First-principles data

Calculations on the isolated neutral Ga–Nb diatomic system (lowest-energy state found, with respect to the isolated atoms) with scalar-relativistic LDA (remark: not checked against measurements) yield an interaction energy (0.3 Å apart) of 8095.9 eV, an interaction energy (0.35 Å apart) of 5454.3 eV, an interaction energy (0.4 Å apart) of 3774.4 eV, an interaction energy (0.45 Å apart) of 2693.2 eV, an interaction energy (0.5 Å apart) of 1985.9 eV and an interaction energy (0.6 Å apart) of 1068.2 eV.

With HSE06 on r2SCAN+rVV10 geometries, we obtain for nonpolar layered hexagonal AlN with its layers held flat and beryllium substituting for 4.17% of the cations and oxygen for 4.17% of the anions (fully relaxed Al₄₆Be₂N₄₆O₂ supercell, one special quasi-random structure) (remark: not checked against measurements) a highest filled level relative to the wurtzite phase's (aligned at the anions) of 1.15 eV and a lowest empty level relative to the wurtzite phase's (aligned at the anions) of 0.33 eV.

Calculations on a Ta atom (in Cl3H2NTa; bonded to N and 3 Cl, and to N of the surface) of the adsorbed product of the step N-TaCl4* + NH3 → N-TaCl3(NH2)* + HCl (earlier: TaCl5 binds at N-H and loses Cl as HCl) on β-Si₃N₄(0001) surface with 6.0 NH₂ and 6.0 NH groups per nm² (0.67 nm⁻² coverage) with r2SCAN on r2SCAN+rVV10 geometries (remark: the product may have lower forms) yield a Bader charge of Ta (ground state) of 2.51 e, a Bader charge of Ta (with the core hole, counting its charge) of 2.27 e and an adsorbate's gain of Bader electrons with the core hole (which overstates the charge transfer) of 0.50.

With rev-vdW-DF2 on r2SCAN+rVV10 geometries, we obtain for one Re atom on free-standing monolayer 1H-WSe2 with one W vacancy (remark: the same calculation in r2SCAN+rVV10 missed its lab check; a second code binds it more weakly) a binding energy (at its deepest site, against the free atom, positive if bound) of 11.75 eV.

With HSE06 hybrid DFT, we obtain for H_i in a supercell of amorphous HfO₂ between TaN(001) electrode slabs (2.1 angstrom from the electrode's outer atomic plane at interface no. 1, 8.0×10¹³ per square centimetre) (remark: one site in one model; another form of the defect shifts it differently; only its sign was checked against measurements) a shift of the electron barrier (positive if the effective work function rises) of 0.11 eV.

Calculations on the (111) intrinsic stacking fault in cubic InP (F4̄3m, no. 216) (in-plane biaxial strain of +2% (positive = tensile), periodic array with 47 Å spacing) with TASK on r2SCAN geometries (remark: not checked against measurements) yield a calculated band gap without the fault of 1.482 eV.

Calculations on an In atom (neighbours O at 2.05, 2.06, 2.08 and 2.09 Å; nearest metal In at 3.21 Å; 2.26 Å from the defect) at an O vacancy (charge +1; the missing O was bonded to 1 In, 1 Ga and 1 Zn; nearest metals Ga at 1.7 Å, Zn at 1.9 Å, In at 2.3 Å, Ga at 2.8 Å and Ga at 3.3 Å) in amorphous InGaZnO4 of low density (5.53 g/cm³) with HSE06 on r2SCAN geometries (remark: a learned potential made the glass; this form is never the stable one in HSE06) yield a net s spin on the atom (in its PAW sphere) of 0.006 electrons, a net p spin on the atom (in its PAW sphere) of 0.004 electrons and a net d spin on the atom (in its PAW sphere) of 0.003 electrons.

Calculations on an inhibitor layer of 1,2-ethanedithiol (bound by ethanedithiol + OH* → C2H5S2* + H2O) on amorphous HfO2 with 6.7 OH per nm² (1.19 nm² cell) with optB88-vdW//r2SCAN+rVV10 (remark: r2SCAN+rVV10 missed its lab check on layers' densities and losses; one patch of a glass that a learned potential made) yield a reaction energy per added molecule (from 0 to 0.8 per nm²) of -0.26 eV, a reaction energy per added molecule (from 0.8 to 1.7 per nm²) of -0.21 eV and a reaction energy per added molecule (from 1.7 to 2.5 per nm²) of -0.49 eV.

Calculations on a C atom (in C5H5; bonded to H and 2 C, and to Si of the surface) of reacted MgCp2 (split into C5H5Mg (on Ni) and C5H5 (on Ni and Si)) on bare, unpassivated NiSi(010) (space group No. 62, Pnma setting, b shortest) (0.89 nm⁻² coverage) with PBEsol ΔSCF on r2SCAN+rVV10 geometries (remark: its lab check passed, but had no case like this; the thin slab distorts; the surface is metastable, as it has a lower form; other products may be lower) yield a core-level C 1s binding energy (from the Fermi level, calibrated to one measured line) of 284.43 eV.

Calculations on germanium-doped P6₃mc GaN with 2.08% substitution on the nitrogen sublattice (9.2×10²⁰ dopant atoms/cm³) (neutral dopants in a periodic supercell, undoped r2SCAN lattice parameters, without SOC) with LAK on r2SCAN geometries (remark: not checked against measurements; the valence band edge is ill-defined) yield a shift on doping of the lowest level into which the valence band edge splits (majority spin) of -0.140 eV, a spectral weight of the lowest level into which the valence band edge splits (majority spin) of 71 %, a shift on doping of the second-lowest level into which the valence band edge splits (majority spin) of 0.737 eV and a spectral weight of the second-lowest level into which the valence band edge splits (majority spin) of 22 %.

With r2SCAN+rVV10//rev-vdW-DF2, we obtain for cleavage of hydrogen from surface-bound CH₃CH, with CH₂CH and H both staying adsorbed, on C54-TiSi₂(111) terminated by silicon (remark: not checked against measurements) a reaction energy (each species adsorbed separately) of -0.04 eV.

With HSE06 on r2SCAN+rVV10 geometries, we obtain for polar orthorhombic (Pca21) HfO2 with Ba on 3.12% of the cation sites and compensating vacancies on 1.56% of the O sites (clamped to the polar phase's (111) plane at +3% biaxial strain, in its own lowest orientation, one quasi-random Hf31BaO63 cell) (remark: not checked against measurements) a calculated band gap (counting any defect levels) of 5.62 eV.

Calculations on O migration by the interstitial mechanism in CoSi (P213) (under 1 bar of O2, as if the solution stayed dilute and no compound formed) with RPBE + harmonic transition-state theory on rescaled r2SCAN geometries and vibrations (remark: not checked against measurements) yield a log10 of the permeability in atoms/(m s) (100 °C) of -15.1, a log10 of the permeability in atoms/(m s) (400 °C) of -0.6 and a log10 of the permeability in atoms/(m s) (800 °C) of 6.2.

With r2SCAN meta-GGA, we obtain for a P_N center in cubic BN (F4̄3m, no. 216) (neutral charge state) an on-site force constant of P (in any direction) of 50.2 eV/Å².

Calculations on In-P bond oxidation in an aqueous medium with H₂O₂ as the oxidizing agent (InP represented by an InCl₂(H₂O)-PH₂ cluster) (with 3 extra water molecules treated explicitly, 1 mol L⁻¹ etchant, oxidation via a multistep mechanism) with ωB97M-V/C-PCM//B3LYP-D4 (remark: this method missed its lab check; probably too high, as this functional overestimates saddles with a long O-O bond; the metal has fewer neighbors than in many solids, so may react far more easily than its film; the metal may hold too few waters; ωB97M-V's barriers on metals are below measured ones) yield a Gibbs energy barrier at 25 °C (largest rise from the reactants or any minimum reached first) of 93.4 kJ/mol and a log10 of the Eyring rate per bond in s⁻¹ (25 °C, 1 mol/L of etchant) of -3.6.

Calculations on a surface Mo atom (bonded to H, O and 10 Mo, and to C of the adsorbate; 1.1 Å below the adsorbate-free surface's top heavy atom) beside reacted imidazole (split into C3H3N2 (on Mo) and H (on Mo)) on (110) surface of molybdenum with a 2×1 superstructure of oxygen in threefold hollows at half-monolayer coverage (0.89 nm⁻² coverage) with r2SCAN on r2SCAN+rVV10 geometries (remark: other products may be lower) yield a Bader charge of Mo (ground state) of 0.70 e and a Bader charge of Mo (with the core hole, counting its charge) of 0.21 e.